Relaxed structures from a DFT study of an adlayer of AlF on Al-terminated D023-ZrAl3(110)

They can include metastable forms and reference structures, such as a clean host or a free molecule. Learned potentials proposed many of the starting structures, and made any amorphous part.

A slab (Al81F15Zr18), relaxed in rev-vdW-DF2 with the first 48 atoms held:
114
Lattice="12.1265 0 0 -0.2084 12.1247 0 0 0 25" pbc="T T F"
Al 6.063 0 6
Al 0.993 1.01 6
Al 8.05 2.021 6
Al 2.979 3.031 6
Al 10.036 4.042 6
Al 4.966 5.052 6
Al -0.104 6.062 6
Al 6.952 7.073 6
Al 1.882 8.083 6
Al 8.938 9.094 6
Al 3.869 10.104 6
Al 10.925 11.114 6
Al 3.529 0.505 7.417
Zr 10.662 1.439 7.417
Zr 5.437 2.602 7.417
Al 0.444 3.537 7.417
Al 7.502 4.546 7.417
Zr 2.508 5.481 7.417
Zr 9.41 6.644 7.417
Al 4.416 7.579 7.417
Al 11.474 8.588 7.417
Zr 6.481 9.523 7.417
Zr 1.256 10.685 7.417
Al 8.389 11.62 7.417
Al 6.063 0 8.834
Al 0.993 1.01 8.834
Al 8.05 2.021 8.834
Al 2.979 3.031 8.834
Al 10.036 4.042 8.834
Al 4.966 5.052 8.834
Al -0.104 6.062 8.834
Al 6.952 7.073 8.834
Al 1.882 8.083 8.834
Al 8.938 9.094 8.834
Al 3.869 10.104 8.834
Al 10.925 11.114 8.834
Zr 3.451 0.581 10.25
Al 10.584 1.516 10.25
Al 5.515 2.525 10.25
Zr 0.522 3.46 10.25
Zr 7.423 4.623 10.25
Al 2.43 5.558 10.25
Al 9.488 6.567 10.25
Zr 4.495 7.502 10.25
Zr 11.396 8.665 10.25
Al 6.403 9.599 10.25
Al 1.334 10.608 10.25
Zr 8.467 11.543 10.25
Al 6.088 0.004 11.617
Al 8.045 2.035 11.589
Al 4.965 5.041 11.646
Al 12.018 6.066 11.589
Al 1.877 8.094 11.58
Al 3.872 10.104 11.62
Al 0.994 1 11.697
Al 2.966 3.021 11.691
Al 10.029 4.053 11.66
Al 6.965 7.039 11.719
Al 8.966 9.094 11.71
Al 10.935 11.103 11.737
Al 3.493 0.603 13.046
Zr 10.665 1.465 13.023
Zr 2.522 5.472 13.004
Zr 5.425 2.648 13.113
Zr 6.524 9.494 13.056
Al 0.534 3.438 13.247
Zr 9.437 6.662 13.18
Al 4.523 7.492 13.177
Al 11.477 8.617 13.178
Al 7.488 4.629 13.256
Zr 1.252 10.714 13.311
Al 8.413 11.618 13.251
Al -0.006 5.955 14.217
Al 1.931 8.018 14.209
Al 7.936 2.072 14.267
Al 3.986 9.929 14.28
Al 5.706 12.054 14.309
Al 10.107 3.959 14.4
Al 4.958 5.144 14.427
Al 8.895 9.143 14.645
Al 2.965 3.049 14.682
Al 6.934 7.04 14.704
Al 10.865 11.172 14.653
Al 0.745 1.111 14.886
Al 2.94 11.926 15.474
Al 9.862 1.225 15.716
Al 10.751 7.58 15.787
Al 5.606 2.756 15.929
Al 2.912 6.14 15.857
Al 6.522 9.977 15.911
Al 1.071 9.805 16.14
Al 7.401 0.415 16.384
Al 9.581 5.446 16.452
Al 3.846 8.471 16.462
Al 0.009 4.968 16.609
Al 9.188 10.76 16.734
F 11.925 8.595 16.755
Al 6.466 5.896 17.009
F 3.153 0.538 17.095
F 5.945 4.124 17.084
F 1.643 5.704 17.133
F 6.214 1.587 17.233
Al 1.954 2.094 17.206
F 5.366 9.231 17.195
Al 11.887 0.193 17.335
F 0.589 3.412 17.263
F 2.45 9.248 17.336
F 10.611 1.575 17.361
F 8.14 5.37 17.57
F 0.621 10.868 17.559
F 3.076 2.952 18.125
F 10.331 11.248 18.137
F 0.871 1.141 18.409
F 5.753 6.574 18.359

A slab (Al81F15Zr18), relaxed in rev-vdW-DF2 with the first 48 atoms held:
114
Lattice="12.1265 0 0 -0.2084 12.1247 0 0 0 25" pbc="T T F"
Al 6.063 0 6
Al 0.993 1.01 6
Al 8.05 2.021 6
Al 2.979 3.031 6
Al 10.036 4.042 6
Al 4.966 5.052 6
Al -0.104 6.062 6
Al 6.952 7.073 6
Al 1.882 8.083 6
Al 8.938 9.094 6
Al 3.869 10.104 6
Al 10.925 11.114 6
Al 3.529 0.505 7.417
Zr 10.662 1.439 7.417
Zr 5.437 2.602 7.417
Al 0.444 3.537 7.417
Al 7.502 4.546 7.417
Zr 2.508 5.481 7.417
Zr 9.41 6.644 7.417
Al 4.416 7.579 7.417
Al 11.474 8.588 7.417
Zr 6.481 9.523 7.417
Zr 1.256 10.685 7.417
Al 8.389 11.62 7.417
Al 6.063 0 8.834
Al 0.993 1.01 8.834
Al 8.05 2.021 8.834
Al 2.979 3.031 8.834
Al 10.036 4.042 8.834
Al 4.966 5.052 8.834
Al -0.104 6.062 8.834
Al 6.952 7.073 8.834
Al 1.882 8.083 8.834
Al 8.938 9.094 8.834
Al 3.869 10.104 8.834
Al 10.925 11.114 8.834
Zr 3.451 0.581 10.25
Al 10.584 1.516 10.25
Al 5.515 2.525 10.25
Zr 0.522 3.46 10.25
Zr 7.423 4.623 10.25
Al 2.43 5.558 10.25
Al 9.488 6.567 10.25
Zr 4.495 7.502 10.25
Zr 11.396 8.665 10.25
Al 6.403 9.599 10.25
Al 1.334 10.608 10.25
Zr 8.467 11.543 10.25
Al 6.064 0.01 11.624
Al 8.049 2.016 11.6
Al 10.017 4.038 11.648
Al 12.018 6.068 11.617
Al 1.886 8.091 11.642
Al 3.879 10.106 11.586
Al 0.996 1.024 11.703
Al 2.979 3.043 11.669
Al 4.968 5.068 11.73
Al 6.944 7.058 11.698
Al 8.943 9.105 11.699
Al 10.931 11.09 11.727
Zr 9.448 6.649 13.034
Al 3.546 0.544 13.115
Zr 10.621 1.421 13.075
Zr 5.447 2.587 13.059
Zr 2.444 5.489 13.086
Zr 6.453 9.501 13.081
Zr 1.343 10.717 13.058
Al 0.377 3.531 13.179
Al 11.499 8.636 13.207
Al 8.391 11.599 13.169
Al 7.421 4.615 13.255
Al 4.449 7.469 13.268
Al 3.899 10.045 14.242
Al 8.017 2.125 14.337
Al 11.995 6.107 14.333
Al 3.012 3.058 14.448
Al 5.944 12.066 14.36
Al 9.879 4.087 14.459
Al 1.871 8.085 14.485
Al 8.905 9.203 14.543
Al 0.859 1.066 14.567
Al 7.186 7.082 14.593
Al 4.901 4.992 14.66
Al 11.183 10.944 14.683
Al 9.774 0.606 15.657
Al 2.456 11.718 15.732
Al 4.614 1.501 15.805
Al 1.602 4.752 15.836
Al 10.054 7.147 15.826
Al 5.66 8.752 15.856
Al 11.524 3.14 16.363
Al 2.03 2.095 16.706
Al 6.067 6.027 16.676
Al 7.443 1.547 16.84
Al 3.604 7.169 16.83
Al 10.57 9.513 16.772
Al 7.991 10.878 16.767
Al 1.389 8.982 16.894
F 10.714 1.562 16.951
Al 9.002 4.317 17.026
F 2.441 5.758 17.127
F 6.591 9.78 17.145
F 5.734 2.008 17.223
F 9.504 6.088 17.234
F 2.027 10.647 17.182
F 7.31 5.02 17.524
F 10.6 3.902 17.842
F 7.459 0.078 17.922
F 8.264 2.79 17.873
F -0.069 9.273 17.937
F 9.263 10.149 17.935
F 4.863 6.354 18.027
F 2.569 8.166 18.034
F 2.044 2.066 18.39

A slab (Al81F15Zr18), relaxed in rev-vdW-DF2 with the first 48 atoms held:
114
Lattice="12.1265 0 0 -0.2084 12.1247 0 0 0 25" pbc="T T F"
Al 6.063 0 6
Al 0.993 1.01 6
Al 8.05 2.021 6
Al 2.979 3.031 6
Al 10.036 4.042 6
Al 4.966 5.052 6
Al -0.104 6.062 6
Al 6.952 7.073 6
Al 1.882 8.083 6
Al 8.938 9.094 6
Al 3.869 10.104 6
Al 10.925 11.114 6
Al 3.529 0.505 7.417
Zr 10.662 1.439 7.417
Zr 5.437 2.602 7.417
Al 0.444 3.537 7.417
Al 7.502 4.546 7.417
Zr 2.508 5.481 7.417
Zr 9.41 6.644 7.417
Al 4.416 7.579 7.417
Al 11.474 8.588 7.417
Zr 6.481 9.523 7.417
Zr 1.256 10.685 7.417
Al 8.389 11.62 7.417
Al 6.063 0 8.834
Al 0.993 1.01 8.834
Al 8.05 2.021 8.834
Al 2.979 3.031 8.834
Al 10.036 4.042 8.834
Al 4.966 5.052 8.834
Al -0.104 6.062 8.834
Al 6.952 7.073 8.834
Al 1.882 8.083 8.834
Al 8.938 9.094 8.834
Al 3.869 10.104 8.834
Al 10.925 11.114 8.834
Zr 3.451 0.581 10.25
Al 10.584 1.516 10.25
Al 5.515 2.525 10.25
Zr 0.522 3.46 10.25
Zr 7.423 4.623 10.25
Al 2.43 5.558 10.25
Al 9.488 6.567 10.25
Zr 4.495 7.502 10.25
Zr 11.396 8.665 10.25
Al 6.403 9.599 10.25
Al 1.334 10.608 10.25
Zr 8.467 11.543 10.25
Al 8.049 2.017 11.63
Al 10.033 4.045 11.593
Al -0.102 6.056 11.633
Al 1.901 8.078 11.636
Al 3.878 10.098 11.61
Al 5.86 12.123 11.585
Al 1.005 1.008 11.668
Al 2.979 3.039 11.664
Al 4.988 5.056 11.726
Al 6.948 7.066 11.736
Al 8.918 9.08 11.7
Al 10.916 11.09 11.688
Zr 10.647 1.429 12.984
Al 3.506 0.522 13.079
Zr 5.42 2.55 13.055
Zr 2.488 5.487 13.066
Al 11.511 8.624 13.106
Zr 1.297 10.698 13.093
Al 0.462 3.487 13.173
Zr 9.431 6.61 13.213
Al 4.452 7.478 13.237
Zr 6.473 9.552 13.249
Al 8.442 11.641 13.195
Al 7.423 4.521 13.28
Al 6.072 0.021 14.23
Al 10.025 3.922 14.264
Al 3.856 10.057 14.293
Al -0.087 5.934 14.372
Al 1.793 8.08 14.408
Al 8.993 9.187 14.415
Al 0.891 1.037 14.476
Al 8.114 1.998 14.463
Al 2.94 3.019 14.464
Al 7.003 7.035 14.593
Al 10.969 11.093 14.566
Al 4.928 4.913 14.673
Al 10.872 7.958 15.742
Al 4.569 1.51 15.803
Al 2.489 11.78 15.77
Al 10.747 1.656 15.87
Al 1.857 4.929 15.873
Al 5.332 8.479 15.981
Al 7.338 10.603 16.135
Al 9.125 5.739 16.18
Al 11.525 4.055 16.463
Al 1.497 2.301 16.7
Al 2.966 7.686 16.689
Al 5.938 5.807 16.832
Al 0.642 9.294 16.869
Al 7.494 1.772 16.963
F 9.632 7.277 17.017
Al 10.424 11 17.004
F 7.686 5.237 17.146
F 1.685 10.779 17.077
F 5.688 2.05 17.152
F 2.543 5.989 17.213
F 6.243 9.602 17.16
F 7.099 12.088 17.187
F 10.287 4.936 17.447
F 8.807 10.345 17.363
F 10.402 0.584 17.484
F 1.824 8.413 17.975
F 11.561 10.205 18.123
F 1.858 1.858 18.281
F 8.119 2.384 18.378
F 5.413 6.037 18.406

A slab (Al81F15Zr18), relaxed in rev-vdW-DF2 with the first 48 atoms held:
114
Lattice="12.1265 0 0 -0.2084 12.1247 0 0 0 25" pbc="T T F"
Al 6.063 0 6
Al 0.993 1.01 6
Al 8.05 2.021 6
Al 2.979 3.031 6
Al 10.036 4.042 6
Al 4.966 5.052 6
Al -0.104 6.062 6
Al 6.952 7.073 6
Al 1.882 8.083 6
Al 8.938 9.094 6
Al 3.869 10.104 6
Al 10.925 11.114 6
Al 3.529 0.505 7.417
Zr 10.662 1.439 7.417
Zr 5.437 2.602 7.417
Al 0.444 3.537 7.417
Al 7.502 4.546 7.417
Zr 2.508 5.481 7.417
Zr 9.41 6.644 7.417
Al 4.416 7.579 7.417
Al 11.474 8.588 7.417
Zr 6.481 9.523 7.417
Zr 1.256 10.685 7.417
Al 8.389 11.62 7.417
Al 6.063 0 8.834
Al 0.993 1.01 8.834
Al 8.05 2.021 8.834
Al 2.979 3.031 8.834
Al 10.036 4.042 8.834
Al 4.966 5.052 8.834
Al -0.104 6.062 8.834
Al 6.952 7.073 8.834
Al 1.882 8.083 8.834
Al 8.938 9.094 8.834
Al 3.869 10.104 8.834
Al 10.925 11.114 8.834
Zr 3.451 0.581 10.25
Al 10.584 1.516 10.25
Al 5.515 2.525 10.25
Zr 0.522 3.46 10.25
Zr 7.423 4.623 10.25
Al 2.43 5.558 10.25
Al 9.488 6.567 10.25
Zr 4.495 7.502 10.25
Zr 11.396 8.665 10.25
Al 6.403 9.599 10.25
Al 1.334 10.608 10.25
Zr 8.467 11.543 10.25
Al 8.044 2.011 11.586
Al 10.015 4.043 11.64
Al 12.018 6.072 11.602
Al 1.893 8.082 11.622
Al 3.873 10.097 11.588
Al 5.858 12.123 11.642
Al 0.997 1.024 11.697
Al 2.984 3.036 11.676
Al 4.976 5.06 11.735
Al 6.943 7.063 11.706
Al 8.941 9.102 11.709
Al 10.929 11.102 11.694
Zr 1.324 10.707 13.05
Al 3.543 0.528 13.125
Zr 10.614 1.425 13.053
Zr 5.457 2.568 13.066
Zr 2.453 5.476 13.086
Zr 9.439 6.665 13.088
Zr 6.436 9.5 13.09
Al 0.4 3.502 13.172
Al 11.48 8.635 13.168
Al 8.418 11.568 13.185
Al 7.421 4.62 13.275
Al 4.455 7.453 13.252
Al 3.887 10.059 14.25
Al 8.045 2.105 14.297
Al 12.014 6.024 14.285
Al 9.911 4.073 14.435
Al 1.816 8.109 14.379
Al 5.981 12.046 14.419
Al 3.034 3.047 14.465
Al 0.837 1.074 14.557
Al 7.063 7.076 14.596
Al 8.841 9.15 14.616
Al 11.114 11.005 14.568
Al 4.948 4.968 14.668
Al 9.791 0.614 15.696
Al 2.332 11.631 15.731
Al 4.562 1.411 15.825
Al 10.414 7.41 15.842
Al 1.633 4.738 15.851
Al 5.512 8.701 15.934
Al 11.526 3.183 16.386
Al 3.12 7.489 16.598
Al 2.01 2.061 16.704
Al 7.63 11.034 16.706
Al 7.397 1.737 16.794
Al 5.92 6.044 16.8
Al 0.693 8.984 16.765
Al 10.205 9.97 16.777
F 10.7 1.622 16.976
Al 9.113 4.538 16.96
F 1.646 10.56 17.027
F 2.469 5.819 17.074
F 5.674 2.151 17.154
F 9.754 6.281 17.15
F 6.323 9.854 17.172
F 7.499 5.28 17.38
F 8.249 2.993 17.753
F 10.628 4.007 17.845
F 7.339 0.28 17.897
F 1.923 8.179 17.879
F 11.574 9.702 17.99
F 8.859 10.302 17.962
F 5.125 6.21 18.286
F 1.966 2.013 18.385

A slab (Al84F18Zr18), relaxed in rev-vdW-DF2 with the first 48 atoms held:
120
Lattice="12.1265 0 0 -0.2084 12.1247 0 0 0 25" pbc="T T F"
Al 6.063 0 6
Al 0.993 1.01 6
Al 8.05 2.021 6
Al 2.979 3.031 6
Al 10.036 4.042 6
Al 4.966 5.052 6
Al -0.104 6.062 6
Al 6.952 7.073 6
Al 1.882 8.083 6
Al 8.938 9.094 6
Al 3.869 10.104 6
Al 10.925 11.114 6
Al 3.529 0.505 7.417
Zr 10.662 1.439 7.417
Zr 5.437 2.602 7.417
Al 0.444 3.537 7.417
Al 7.502 4.546 7.417
Zr 2.508 5.481 7.417
Zr 9.41 6.644 7.417
Al 4.416 7.579 7.417
Al 11.474 8.588 7.417
Zr 6.481 9.523 7.417
Zr 1.256 10.685 7.417
Al 8.389 11.62 7.417
Al 6.063 0 8.834
Al 0.993 1.01 8.834
Al 8.05 2.021 8.834
Al 2.979 3.031 8.834
Al 10.036 4.042 8.834
Al 4.966 5.052 8.834
Al -0.104 6.062 8.834
Al 6.952 7.073 8.834
Al 1.882 8.083 8.834
Al 8.938 9.094 8.834
Al 3.869 10.104 8.834
Al 10.925 11.114 8.834
Zr 3.451 0.581 10.25
Al 10.584 1.516 10.25
Al 5.515 2.525 10.25
Zr 0.522 3.46 10.25
Zr 7.423 4.623 10.25
Al 2.43 5.558 10.25
Al 9.488 6.567 10.25
Zr 4.495 7.502 10.25
Zr 11.396 8.665 10.25
Al 6.403 9.599 10.25
Al 1.334 10.608 10.25
Zr 8.467 11.543 10.25
Al 8.049 2.012 11.583
Al 10.031 4.051 11.587
Al 12.016 6.059 11.634
Al 1.868 8.089 11.594
Al 3.85 10.092 11.629
Al 5.849 12.123 11.583
Al 0.989 1.006 11.657
Al 3.013 3.041 11.66
Al 4.994 5.044 11.717
Al 6.954 7.061 11.715
Al 8.95 9.078 11.711
Al 10.925 11.086 11.692
Zr 10.699 1.417 12.964
Zr 2.538 5.47 12.967
Zr 6.477 9.515 13.009
Al 3.349 0.627 13.091
Al 0.624 3.418 13.209
Al 7.447 4.598 13.206
Zr 9.366 6.673 13.231
Zr 1.188 10.736 13.168
Al 8.486 11.543 13.197
Zr 5.382 2.638 13.307
Al 4.461 7.539 13.265
Al 11.377 8.654 13.313
Al 8.071 2.026 14.217
Al 10.303 3.904 14.205
Al 5.983 12.085 14.235
Al 0.02 6.034 14.317
Al 1.819 8.183 14.291
Al 3.843 10.311 14.295
Al 4.97 5.12 14.735
Al 10.905 11.145 14.739
Al 0.855 1.071 14.824
Al 2.88 3.308 14.814
Al 6.896 7.257 14.847
Al 8.753 9.272 14.835
Al 4.127 0.916 15.528
Al 10.106 1.4 15.646
Al 2.74 6.23 15.622
Al 8.642 5.067 15.713
Al 5.991 9.981 15.814
Al 1.157 10.205 16.083
Al 6.256 2.894 16.158
Al 9.944 7.276 16.159
Al 7.728 0.321 16.288
Al 3.718 8.643 16.289
Al 11.272 4.854 16.498
Al 0.272 7.69 16.74
F 7.463 4.184 16.786
Al 5.417 6.811 17.013
Al 9.457 10.874 17.012
F 3.244 0.999 17.092
Al 1.797 2.412 17.112
F 0.411 3.736 17.221
F 6.93 1.584 17.329
F 10.68 1.815 17.319
Al 3.812 4.36 17.341
F 2.416 5.579 17.291
F 2.588 9.658 17.252
Al 11.993 0.423 17.377
Al 7.749 8.533 17.537
F 5.186 3.225 17.604
F 6.425 9.848 17.614
F 0.779 11.16 17.601
F 9.058 7.346 17.855
F 4.773 5.613 18.272
F 0.797 7.443 18.325
F 10.553 11.616 18.336
F 0.903 1.465 18.422
F 2.77 3.318 18.396
F 6.555 7.446 18.379
F 8.811 9.775 18.364

A slab (Al84F18Zr18), relaxed in rev-vdW-DF2 with the first 48 atoms held:
120
Lattice="12.1265 0 0 -0.2084 12.1247 0 0 0 25" pbc="T T F"
Al 6.063 0 6
Al 0.993 1.01 6
Al 8.05 2.021 6
Al 2.979 3.031 6
Al 10.036 4.042 6
Al 4.966 5.052 6
Al -0.104 6.062 6
Al 6.952 7.073 6
Al 1.882 8.083 6
Al 8.938 9.094 6
Al 3.869 10.104 6
Al 10.925 11.114 6
Al 3.529 0.505 7.417
Zr 10.662 1.439 7.417
Zr 5.437 2.602 7.417
Al 0.444 3.537 7.417
Al 7.502 4.546 7.417
Zr 2.508 5.481 7.417
Zr 9.41 6.644 7.417
Al 4.416 7.579 7.417
Al 11.474 8.588 7.417
Zr 6.481 9.523 7.417
Zr 1.256 10.685 7.417
Al 8.389 11.62 7.417
Al 6.063 0 8.834
Al 0.993 1.01 8.834
Al 8.05 2.021 8.834
Al 2.979 3.031 8.834
Al 10.036 4.042 8.834
Al 4.966 5.052 8.834
Al -0.104 6.062 8.834
Al 6.952 7.073 8.834
Al 1.882 8.083 8.834
Al 8.938 9.094 8.834
Al 3.869 10.104 8.834
Al 10.925 11.114 8.834
Zr 3.451 0.581 10.25
Al 10.584 1.516 10.25
Al 5.515 2.525 10.25
Zr 0.522 3.46 10.25
Zr 7.423 4.623 10.25
Al 2.43 5.558 10.25
Al 9.488 6.567 10.25
Zr 4.495 7.502 10.25
Zr 11.396 8.665 10.25
Al 6.403 9.599 10.25
Al 1.334 10.608 10.25
Zr 8.467 11.543 10.25
Al 6.066 0.001 11.591
Al 8.048 2.014 11.581
Al 10.03 4.044 11.602
Al 12.018 6.057 11.645
Al 1.868 8.091 11.637
Al 3.86 10.088 11.584
Al 1.009 1.01 11.664
Al 3.008 3.026 11.68
Al 4.987 5.047 11.719
Al 6.953 7.059 11.723
Al 8.949 9.08 11.716
Al 10.916 11.086 11.691
Zr 10.712 1.402 12.959
Zr 2.531 5.463 12.982
Zr 6.479 9.524 13.002
Al 3.434 0.581 13.095
Zr 1.205 10.737 13.115
Al 0.622 3.412 13.24
Al 7.452 4.595 13.207
Zr 9.374 6.667 13.241
Al 8.457 11.572 13.226
Zr 5.378 2.662 13.297
Al 4.443 7.553 13.266
Al 11.389 8.648 13.307
Al 8.039 2.025 14.215
Al 10.282 3.85 14.228
Al 3.905 10.245 14.235
Al 6.064 0.02 14.262
Al 0.016 6.019 14.332
Al 1.792 8.29 14.384
Al 4.94 5.138 14.746
Al 0.939 1.078 14.845
Al 6.899 7.243 14.826
Al 8.754 9.255 14.83
Al 10.989 11.131 14.763
Al 2.878 3.283 14.892
Al 10.05 1.302 15.621
Al 2.701 6.267 15.616
Al 8.672 5.097 15.739
Al 3.788 0.695 15.775
Al 6.107 10.022 15.83
Al 1.828 10.805 16.032
Al 10.079 7.295 16.138
Al 6.185 2.942 16.158
Al 7.664 0.318 16.297
Al 3.791 8.641 16.283
Al 11.264 4.826 16.488
Al 0.335 7.893 16.729
F 7.457 4.19 16.762
Al 5.439 6.791 17.006
Al 9.449 10.853 16.987
Al 12.015 0.393 17.349
F 6.846 1.608 17.3
F 10.68 1.76 17.26
Al 1.817 2.498 17.281
F 0.376 3.743 17.299
F 2.353 5.688 17.298
F 2.751 9.716 17.298
Al 3.759 4.449 17.396
F 3.259 1.294 17.479
Al 7.784 8.501 17.526
F 5.147 3.311 17.617
F 0.845 11.149 17.559
F 6.425 9.772 17.654
F 9.127 7.352 17.811
F 4.723 5.687 18.316
F 0.89 7.833 18.313
F 10.589 11.569 18.299
F 6.627 7.366 18.354
F 8.823 9.764 18.354
F 0.836 1.473 18.452
F 2.701 3.527 18.539

A slab (Al84F18Zr18), relaxed in rev-vdW-DF2 with the first 48 atoms held:
120
Lattice="12.1265 0 0 -0.2084 12.1247 0 0 0 25" pbc="T T F"
Al 6.063 0 6
Al 0.993 1.01 6
Al 8.05 2.021 6
Al 2.979 3.031 6
Al 10.036 4.042 6
Al 4.966 5.052 6
Al -0.104 6.062 6
Al 6.952 7.073 6
Al 1.882 8.083 6
Al 8.938 9.094 6
Al 3.869 10.104 6
Al 10.925 11.114 6
Al 3.529 0.505 7.417
Zr 10.662 1.439 7.417
Zr 5.437 2.602 7.417
Al 0.444 3.537 7.417
Al 7.502 4.546 7.417
Zr 2.508 5.481 7.417
Zr 9.41 6.644 7.417
Al 4.416 7.579 7.417
Al 11.474 8.588 7.417
Zr 6.481 9.523 7.417
Zr 1.256 10.685 7.417
Al 8.389 11.62 7.417
Al 6.063 0 8.834
Al 0.993 1.01 8.834
Al 8.05 2.021 8.834
Al 2.979 3.031 8.834
Al 10.036 4.042 8.834
Al 4.966 5.052 8.834
Al -0.104 6.062 8.834
Al 6.952 7.073 8.834
Al 1.882 8.083 8.834
Al 8.938 9.094 8.834
Al 3.869 10.104 8.834
Al 10.925 11.114 8.834
Zr 3.451 0.581 10.25
Al 10.584 1.516 10.25
Al 5.515 2.525 10.25
Zr 0.522 3.46 10.25
Zr 7.423 4.623 10.25
Al 2.43 5.558 10.25
Al 9.488 6.567 10.25
Zr 4.495 7.502 10.25
Zr 11.396 8.665 10.25
Al 6.403 9.599 10.25
Al 1.334 10.608 10.25
Zr 8.467 11.543 10.25
Al 6.08 0.003 11.64
Al 8.047 2.01 11.584
Al 10.031 4.048 11.553
Al 1.876 8.08 11.6
Al 3.862 10.106 11.593
Al 0.992 0.999 11.675
Al 2.998 3.047 11.664
Al 4.976 5.045 11.694
Al 12.013 6.065 11.661
Al 6.956 7.065 11.69
Al 8.956 9.096 11.718
Al 10.94 11.076 11.729
Zr 10.698 1.408 12.996
Zr 2.517 5.469 12.967
Zr 6.484 9.495 13.021
Al 3.431 0.692 13.073
Al 7.433 4.605 13.127
Zr 5.426 2.647 13.175
Al 0.606 3.441 13.213
Zr 9.364 6.679 13.171
Al 4.5 7.463 13.234
Al 8.419 11.557 13.242
Al 11.395 8.647 13.326
Zr 1.222 10.785 13.335
Al 10.228 3.971 14.132
Al 8.09 2.03 14.206
Al 3.911 10.027 14.231
Al 5.921 0.018 14.342
Al 1.835 8.091 14.293
Al -0.048 5.977 14.399
Al 4.968 5.041 14.695
Al 10.853 11.127 14.746
Al 0.744 1.165 14.82
Al 2.931 3.183 14.789
Al 6.902 7.222 14.81
Al 8.773 9.204 14.876
Al 3.22 0.003 15.526
Al 8.399 5.015 15.602
Al 2.764 6.138 15.637
Al 10.149 1.518 15.792
Al 6.023 9.995 15.833
Al 6.157 2.747 16.071
Al 7.733 0.287 16.214
Al 9.905 7.013 16.166
Al 1.018 9.918 16.197
Al 3.733 8.553 16.347
Al 11.018 4.461 16.585
F 7.336 4.06 16.734
Al 0.225 7.486 16.816
Al 5.436 6.674 16.978
F 3.075 0.835 17.11
Al 1.735 2.352 17.112
Al 9.429 10.92 17.054
F 10.28 2.784 17.171
F 0.458 3.739 17.212
Al 11.99 0.251 17.332
F 6.867 1.488 17.264
Al 3.782 4.232 17.325
F 2.446 5.499 17.315
F 2.554 9.456 17.351
F 5.082 3.02 17.512
Al 7.799 8.463 17.515
F 6.442 9.742 17.623
F 0.73 11.005 17.677
F 9.104 7.286 17.883
F 4.828 5.441 18.231
F 6.594 7.327 18.307
F 8.838 9.739 18.348
F 0.766 1.41 18.388
F 2.733 3.207 18.401
F 0.63 7.103 18.406
F 10.492 11.682 18.41

A slab (Al84F18Zr18), relaxed in rev-vdW-DF2 with the first 48 atoms held:
120
Lattice="12.1265 0 0 -0.2084 12.1247 0 0 0 25" pbc="T T F"
Al 6.063 0 6
Al 0.993 1.01 6
Al 8.05 2.021 6
Al 2.979 3.031 6
Al 10.036 4.042 6
Al 4.966 5.052 6
Al -0.104 6.062 6
Al 6.952 7.073 6
Al 1.882 8.083 6
Al 8.938 9.094 6
Al 3.869 10.104 6
Al 10.925 11.114 6
Al 3.529 0.505 7.417
Zr 10.662 1.439 7.417
Zr 5.437 2.602 7.417
Al 0.444 3.537 7.417
Al 7.502 4.546 7.417
Zr 2.508 5.481 7.417
Zr 9.41 6.644 7.417
Al 4.416 7.579 7.417
Al 11.474 8.588 7.417
Zr 6.481 9.523 7.417
Zr 1.256 10.685 7.417
Al 8.389 11.62 7.417
Al 6.063 0 8.834
Al 0.993 1.01 8.834
Al 8.05 2.021 8.834
Al 2.979 3.031 8.834
Al 10.036 4.042 8.834
Al 4.966 5.052 8.834
Al -0.104 6.062 8.834
Al 6.952 7.073 8.834
Al 1.882 8.083 8.834
Al 8.938 9.094 8.834
Al 3.869 10.104 8.834
Al 10.925 11.114 8.834
Zr 3.451 0.581 10.25
Al 10.584 1.516 10.25
Al 5.515 2.525 10.25
Zr 0.522 3.46 10.25
Zr 7.423 4.623 10.25
Al 2.43 5.558 10.25
Al 9.488 6.567 10.25
Zr 4.495 7.502 10.25
Zr 11.396 8.665 10.25
Al 6.403 9.599 10.25
Al 1.334 10.608 10.25
Zr 8.467 11.543 10.25
Al 6.066 0.001 11.611
Al 8.044 2.005 11.646
Al 10.029 4.037 11.64
Al 12.006 6.047 11.634
Al 1.861 8.082 11.648
Al 3.877 10.075 11.614
Al 1.013 0.988 11.683
Al 2.991 3.027 11.695
Al 4.953 5.028 11.714
Al 6.963 7.052 11.684
Al 8.924 9.077 11.664
Al 10.94 11.13 11.654
Al 3.46 0.514 13.033
Zr 10.699 1.407 13.038
Al 7.42 4.562 13.013
Zr 6.522 9.496 13.016
Zr 2.496 5.448 13.14
Zr 9.396 6.624 13.142
Al 11.25 8.784 13.06
Zr 1.241 10.703 13.143
Zr 5.37 2.582 13.239
Al 0.598 3.348 13.207
Al 4.589 7.428 13.231
Al 8.504 11.514 13.214
Al 0.088 6.612 14.268
Al 2.242 8.263 14.345
Al 4.074 10.232 14.315
Al 6.002 12.097 14.317
Al 8.106 2.11 14.364
Al 10.261 3.941 14.367
Al 10.923 11.21 14.646
Al 5.059 5.028 14.744
Al 6.967 7.214 14.749
Al 8.905 9.108 14.788
Al 1.026 0.998 14.876
Al 3.027 3.197 14.936
Al 8.041 4.741 15.493
Al 0.025 8.992 15.5
Al 3.831 0.561 15.63
Al 0.445 4.467 15.661
Al 10.171 1.296 15.785
Al 2.974 6.268 15.78
Al 10.315 6.153 15.909
Al 6.395 9.92 15.934
Al 6.021 2.319 16.106
Al 2.145 10.534 16.223
Al 7.942 0.094 16.383
Al 4.208 8.498 16.393
Al 9.988 10.422 17.044
F 7.335 4.902 17.149
Al 6.046 6.384 17.077
F 11.434 9.112 17.144
F 0.743 3.644 17.245
Al 2.126 2.374 17.34
Al 0.152 0.347 17.392
F 3.456 1.093 17.441
F 6.884 1.254 17.373
F 10.911 1.681 17.386
Al 4.019 4.368 17.429
F 9.619 6.92 17.426
Al 8.244 8.226 17.373
F 2.637 5.667 17.476
F 3.022 9.461 17.463
F 5.36 3.137 17.586
F 6.892 9.493 17.682
F 1.192 11.152 17.663
F 10.89 11.437 18.313
F 5.059 5.528 18.377
F 7.186 7.131 18.358
F 9.26 9.354 18.375
F 1.093 1.428 18.51
F 3.009 3.397 18.587
